DFT results

We ran PET-OMat-S (machine-learned potential) on CdBe₄SSe₄ (No. 160) and found that its energy of formation is -0.72 eV/atom. We ran DFT (r2SCAN) on MoFe₂Ge (No. 40) and found that its density of states within about 0.2 eV of the Fermi level is 0.643 states/eV per atom, its spin polarisation near the Fermi level is -6.42 % and its largest spin moment on one atom is 2.874 μB. When double perovskite Ba₂LuRuO₆ (started as Fm-3m) is calculated with hybrid DFT (HSE06), the net moment is 0.30 μB/atom. When Ba₄Ru₂SO₇ (No. 12) is calculated with hybrid DFT (HSE06), the energy of formation is -1.80 eV/atom. When TiCo (No. 221) (-1.2% uniaxial strain along [111]) is calculated with DFT (r2SCAN), the density of states within about 0.2 eV of the Fermi level is 0.586 states/eV per atom, the mean Fermi velocity is 4.316 10⁵ m/s, the spin polarisation near the Fermi level is 68.33 % and the largest spin moment on one atom is 1.391 μB. When Cs₂Li₄UO₆ (No. 164) is calculated with MACE-MPA-0 (machine-learned potential), the energy of formation is -2.25 eV/atom. When SrTeSe₂ (No. 99) is calculated with DFT-PBEsol (remark: without LO-TO splitting), the top optical phonon is 142 cm-1. We ran DFT-PBEsol on MgCu2-type HoAl₂ (+3.6% uniaxial strain along [001]) (remark: not the ground state) and found that its volume is 20.0 Å³/atom.